amorphous In-Ga-O with In:Ga = 1:1, O atom (bonded to 1 In and 2 Ga at 1.81 to 2.16 Å) (the lower in coupling of 2 such), non-defective cell, melt-quench realization 4 / HSE06 on r2SCAN geometries (remark: such values missed their lab check; a learned potential made the glass) / C_Q(¹⁷O): 4.08 MHz
Ruddlesden-Popper-type Sr2TiO4 in which Sr is partly replaced by La and Na (1 and 1, respectively, per 4 formula units), most stable configuration found, cell and ions fully relaxed, Cm symmetry / PBEsol (remark: not checked against measurements) / lowest zone-centre optical mode frequency (28-atom cell, LO–TO splitting neglected): 68 cm-1 / highest Γ-point optical phonon frequency (28-atom cell, without LO-TO splitting): 822 cm-1
wurtzite CoO(0001) with 5.7 bridging OH per nm² (a model of native cobalt oxide), MoOF4 adsorbed, 1.40 nm² periodic slab model / r2SCAN+rVV10 (remark: includes a rearrangement of the surface) / adsorption-induced dipole moment per cell, positive if its positive end points away from the surface: -1.02 e Å / shift in the adsorption energy due to zero-point vibrations: 0.04 eV / ΔS_ads (harmonic, 250 °C, 1 bar): -183 J/(mol K)
InGaZnO4 quenched into the amorphous state at 3 K ps⁻¹, O atom (neighbours Ga at 1.93 Å (which has 5 O), Zn at 2.00 Å (4 O), Ga at 2.00 Å (5 O), In at 2.32 Å (6 O); 2.28 Å from the defect) at an O vacancy holding one H (charge -1; as H on metal; the missing O was bonded to 1 In, 1 Ga and 2 Zn; nearest metals Zn at 1.6 Å, Zn at 1.9 Å, Ga at 2.2 Å, In at 2.6 Å and Ga at 3.0 Å) / r2SCAN (remark: not checked against measurements; a learned potential made the glass; metals trap two of the electrons, and in HSE06 such forms are almost never as stable as charge +1; without the cell's charged background, about 0.2 eV higher per unit of positive charge; with the core hole its sign may differ) / O 1s binding energy shift without final-state effects, relative to the O average in the defect-free film: 0.42 eV / initial-state oxygen 1s core-electron binding energy minus that of the same atom without the defect: 0.30 eV
amorphous In-Zn-O with In:Zn = 1:3, Zn atom (bonded to 3 O; to 4 O without the defect; 1.61 Å from the defect) at an O vacancy (charge 0; the missing O was bonded to 2 In and 1 Zn; nearest metals Zn at 1.6 Å, In at 1.9 Å, In at 2.3 Å, Zn at 2.7 Å and Zn at 3.1 Å) / HSE06 on r2SCAN geometries (remark: such values missed their lab check; a learned potential made the glass; it may ionize in a larger cell) / C_Q(⁶⁷Zn): -21.9 MHz
β-Si3N4(0001) bearing 6.0 NH2 groups and 6.0 NH groups per nm², reaction N-H* + N-SiHCl2* → (N)2SiHCl* + HCl (later ligand exchange; following N-H* + SiHCl3 → N-SiHCl2* + HCl; the grafted Si is bonded to one NH of the surface), 1.50 nm² simulation cell / RPBE//r2SCAN+rVV10 (remark: r2SCAN+rVV10 missed its lab check on barriers; a higher saddle may lie on the way; the saddle covers only a later part of the step) / ΔE‡: 1.64 eV / backward barrier from the adsorbed products: 0.38 eV / overall energy barrier including desorption (largest rise from any state to a later one): 1.64 eV
amorphous InGaZnO_x (In/Ga/Zn molar ratio 10/1/1), In atom (bonded to 5 O and 1 H; to 6 O without the defect; 2.08 Å from the defect) at an O vacancy holding one H (charge +1; as H on metal; the missing O was bonded to 4 In; nearest metals In at 2.0 Å, In at 2.3 Å, In at 2.6 Å, In at 2.7 Å and Ga at 3.4 Å) / r2SCAN (remark: such values missed their lab check, which had only other elements; a learned potential made the glass) / QCC C_Q for In-115: -90 MHz / asymmetry parameter η of the electric field gradient tensor: 0.20
gaseous WCl5(OH)⁺, doublet, cation of: pentachloro(hydroxo)tungsten / ωB97X-D3(BJ) / widest Cl–W–O angle: 167 deg
gaseous Zr(BH4)4, from the crystal with space group P-43m, 1 formula unit per primitive cell / rev-vdW-DF2 / total dipole moment: 0.00 D / lowest ω_harm: 198 cm-1 / average zirconium–boron bond length: 2.312 angstrom
gas-phase dissociation Pt(MeCp)Me2 → Pt(MeCp)Me + CH3 / r2SCAN-D4//ωB97X-D3(BJ) (remark: not checked against measurements; a ground state's spin is unsure) / D_0: 2.46 eV
parallel-stacked bilayer H-MoTe2 (AbA BcB), biaxial strain ε = +4%, site order: bottom to top, uppercase = anion / optB86b-vdW (remark: not checked against measurements) / electrostatic potential difference (vacuum above minus vacuum below): -75.8 mV / wavenumber of the rigid-layer shear mode: 17.3 cm-1 / rigid-layer breathing mode frequency: 25.5 cm-1 / valence-band splitting Δ_v(K) between the two highest bands: 87 meV / difference in mean electrostatic potential at the atomic sites (upper layer minus lower): -73.5 mV
dissociative electron attachment to gas-phase HfCl4(THF) yielding HfCl4⁻ and tetrahydrofuran, thf: tetrahydrofuran / r2SCAN-D4//ωB97X-D3(BJ) (remark: not checked against measurements) / thermodynamic energy threshold E_thr at 0 K: -0.20 eV
five-coordinate site of α-AlF3(01-12), reaction Al(NH2)2* + F* → Al vacancy + AlF(NH2)2(g) at a top Al atom (originally bonded to 5 F), in-plane supercell area: 1.92 nm2 / RPBE//r2SCAN+rVV10 (remark: not checked against measurements) / energy cost of releasing the etch product from the surface into the gas phase: 3.38 eV
vacuum-separated Hf0.5Zr0.5O2 (101) slab containing 8 cation planes and constructed from the non-centrosymmetric orthorhombic structure (space group Pca2_1), polar axis c, Hf and Zr in alternate planes, at -1.5% biaxial strain, with 1 × (OH⁻ added on the positive face and H⁺ added on the negative face) per 36 Å² cell / r2SCAN+rVV10 (remark: not checked against measurements) / average M–O_2c bond length on the positive polar face: 2.01 angstrom / mean Bader charge of 2-coordinate oxygen at the positively polarised face: -1.27 e / average M–O_3c bond length on the positive polar face: 2.18 angstrom / mean Bader charge of 3-coordinate oxygen at the positively polarised face: -1.33 e / ⟨d(M–OH)⟩ for μ_2-OH on the P+ face: 2.21 angstrom / mean q_Bader of OH bound to 2 cations (P+ surface): -0.70 e
clean NiSi(010) (Pnma setting, b the shortest axis), Ge atom (in GeH3; bonded to 3 H, and to Si and 2 Ni of the surface) of reacted GeH4 (split into GeH3 (on Ni and Si) and H (on Si)), adsorption density 0.89 nm⁻² / RPBE ΔSCF on r2SCAN+rVV10 geometries (remark: not checked against measurements; the thin slab distorts; the surface is metastable, as it has a lower form; a 3p hole stands in for the 3d one; other products may be lower) / Ge 3d5/2 CLS relative to Ge coordinated to 4 H in an isolated GeH4 molecule, with the pre-adsorption surface work function added: -2.47 eV
monoclinic gallia, Cr on the Ga site (CrGa), gallium site having 6 oxygen neighbours, mean distance 2.00 Å, excess of spin-up over spin-down worth 1 μB at charge +2 and 2 μB at charge +1, charge +2 relaxed to a metastable form / HSE06 (remark: may be a broken-symmetry spin state) / trap level E_t − E_v (+2/+1): 0.12 eV / trap depth E_c − E_t (+2/+1): 4.09 eV
gas-phase dissociative ionization e⁻ + AsCl2(OEt) → AsCl2⁺ + OEt + 2 e⁻ / CCSD(T)//ωB97X-D3(BJ) (remark: not checked against measurements; a structure keeps a stray imaginary mode) / thermodynamic energy threshold E_thr at 0 K: 11.90 eV
O + Au system (two neutral atoms in free space), lowest electronic state found, unrestricted calculation / scalar-relativistic r2SCAN / difference between the numbers of majority- and minority-spin electrons at 1.1 Å: 1 / difference between the numbers of majority- and minority-spin electrons at 1.2 Å: 1 / difference between the numbers of majority- and minority-spin electrons at 1.3 Å: 1 / difference between the numbers of majority- and minority-spin electrons at 1.4 Å: 1 / difference between the numbers of majority- and minority-spin electrons at 1.5 Å: 1 / difference between the numbers of majority- and minority-spin electrons at 1.6 Å: 1
single W atom on freestanding graphene with an alternating N/O-substituted divacancy of 4 rim atoms, transition state for permeation through the layer / r2SCAN+rVV10 / perpendicular distance from the mid-plane of the sheet: 0.21 angstrom / Bader charge of W: 1.81 e / shortest W–O interatomic distance: 1.81 angstrom / shortest W–N interatomic distance: 1.99 angstrom / shortest W–C interatomic distance: 2.21 angstrom / deformation energy of the sheet: 5.68 eV
SiF4(ads) → SiF3(ads) + F(ads) on tetragonal MoSi2(112) (Si termination, F precoverage 14.5 nm⁻²), periodic surface cell of 1.24 square nanometres / optB88-vdW//rev-vdW-DF2 (remark: the same calculation in rev-vdW-DF2 missed its lab check on clean surfaces' barriers; the surface itself rearranges; the layer rearranges into a lower form than its reference; the layer has a lower arrangement that the search missed; counts from the reactant's rearranged layer; the top may be too high, as its layer is in a higher form than the reactant's; may include a further rebuilding of the surface; only an estimate, as no saddle converged) / forward activation barrier from the adsorbed reactant: 3.34 eV
a-ZrSiO4, one He atom, site of lowest insertion energy in one supercell, nearest atom of the unperturbed glass 2.53 Å from its center, tightest contact He–O 2.56 Å / r2SCAN+rVV10 (remark: not checked against measurements; a learned potential made the glass) / gas insertion energy E_ins (w.r.t. the free gas, negative for binding): 0.03 eV / zero-point energy correction to the solution energy: 0.04 eV
CNH(a) → CN(a) + H(a) on HfN(100)-Hf/N / optB88-vdW//rev-vdW-DF2 (remark: the same calculation in rev-vdW-DF2 missed its lab check; the program warned about an electronic state) / forward activation barrier from the adsorbed reactant: 0.84 eV
vacuum-separated ZrO2 (001) slab containing 6 cation planes and constructed from the nonpolar orthorhombic structure (space group Pbcn), indices based on a 5.0 × 5.6 × 5.2 Å unit cell, bare surfaces / r2SCAN+rVV10 (remark: not checked against measurements; the Pbcn crystal isn't quite a minimum; the film left that phase as it relaxed, and what it became depends on the search) / layer-averaged cation Bader charge (cation layer 1 from the surface, mean of top and bottom): 2.58 e / layer-averaged cation Bader charge (cation layer 2 from the surface, mean of top and bottom): 2.66 e / layer-averaged cation Bader charge (cation layer 3 from the surface, mean of top and bottom): 2.67 e
V + Fe system (two neutral atoms in free space), b = 0 trajectory on the lowest electronic state found, as a function of relative translational energy / scalar-relativistic MP2 (remark: not checked against measurements; less sure, as one determinant describes the pair poorly; far from CCSD(T), as second order isn't enough) / minimum interatomic separation R_min in a collision at 1 eV: 1.328 angstrom / minimum interatomic separation R_min in a collision at 3 eV: 1.310 angstrom
GaAs [F-43m], ordered alloy with B on 1 of 8 Ga sites, neutral Ga7BAs8 cell of symmetry F-43m, in tension along [111], other stresses relaxed / r2SCAN (remark: on a k-mesh that may miss the band edges) / calculated HOMO–LUMO gap under 0% tensile strain (zero if the dopant introduces carriers): 0.58 eV / calculated HOMO–LUMO gap under 1% tensile strain (zero if the dopant introduces carriers): 0.52 eV / calculated HOMO–LUMO gap under 2.5% tensile strain (zero if the dopant introduces carriers): 0.42 eV / calculated HOMO–LUMO gap under 5% tensile strain (zero if the dopant introduces carriers): 0.24 eV / calculated HOMO–LUMO gap under 7.5% tensile strain (zero if the dopant introduces carriers): 0.08 eV / calculated HOMO–LUMO gap under 8.8% tensile strain (zero if the dopant introduces carriers): 0.09 eV
amorphous In-Ga-Zn oxide (In:Ga:Zn = 3:1:2), In atom (with a share of the trapped electrons; neighbours O at 2.14, 2.15, 2.19, 2.25 and 2.41 Å; nearest metal In at 2.85 Å; 1.7 Å from the defect) at an O vacancy (charge 0; the missing O was bonded to 2 In, 1 Ga and 1 Zn; nearest metals In at 1.5 Å, In at 1.7 Å, Ga at 2.3 Å, Zn at 2.9 Å and Ga at 3.4 Å) / r2SCAN ΔSCF (remark: not checked against measurements; a learned potential made the glass; includes a lasting rearrangement of the glass) / ΔBE(In 3d) relative to the In mean in the defect-free film: -0.30 eV
amorphous InGaZnO_x (In/Ga/Zn molar ratio 2/1/2), Ga atom (bonded to 4 O; 3.19 Å from the defect) at interstitial H (charge -1; as H on metal; nearest metals Ga at 1.6 Å, Ga at 2.1 Å, Zn at 2.9 Å, Ga at 3.2 Å and Ga at 3.2 Å) / r2SCAN (remark: such values missed their lab check; a learned potential made the glass; usually not the lowest form at this charge; the sign means little, as η is near 1) / ⁷¹Ga quadrupole coupling C_Q (eQV_zz/h): 9.6 MHz / asymmetry parameter η of the electric field gradient tensor: 0.98
Mo5Si3 [I4/mcm], off-center C on Mo's site, the 16k Mo site / r2SCAN (remark: not checked against measurements) / formation energy above that of the most favorable C site, at the Mo-rich extreme where the formation energy of a native defect falls to zero: 2.62 eV / formation energy above that of the most favorable C site, at the Si-rich extreme where the formation energy of a native defect falls to zero: 0.72 eV / E_f − E_f,min for C sites at mid-range chemical potentials: 1.24 eV
a-SiO2 (4.1 OH/nm²), Ga atom (bonded to 3 Cl, and to O of the surface) of intact adsorbed GaCl3, adsorption density 0.69 nm⁻² / r2SCAN ΔSCF on r2SCAN+rVV10 geometries (remark: its lab check passed, but had no case like this; one small patch, and a learned potential made the glass; the surface is metastable, as it has a lower form; its calibration, in a metal, may not carry over) / Ga 2p3/2 XPS peak position on a binding-energy scale zeroed at the adsorbate-free surface's vacuum level and calibrated with one measured line: 1124.38 eV
α-stannous oxide [#129], interstitial H atom neighboring an interstitial H atom (H_i–H_i), in the q = +2 charge state / r2SCAN / QTAIM charge of a single O atom 4.0 Å away from the defect centre: -1.31 e / QTAIM charge of a single Sn atom 4.4 Å away from the defect centre: 1.34 e / ⟨q_Bader⟩ over 2 Sn atoms at 4.5 Å from the defect centre: 1.29 e / QTAIM charge of a single Sn atom 4.7 Å away from the defect centre: 1.31 e / QTAIM charge of a single O atom 6.2 Å away from the defect centre: -1.31 e
amorphous HfO2 with 6.7 OH per nm², HfCl4 adsorbed, 1.19 nm² cell, gas at 10 Pa / transition-state theory on r2SCAN+rVV10 (remark: not checked against measurements; one patch of a glass that a learned potential made) / log10 θ_eq of the intact molecule at 250 °C, neglecting reactions: 0.0
unimolecular decomposition of ZrF(OH)3(g) to Zr(OH)3(g) and F(g) / B2GP-PLYP-D3(BJ)//ωB97X-D3(BJ) (remark: not checked against measurements) / D_0: 6.68 eV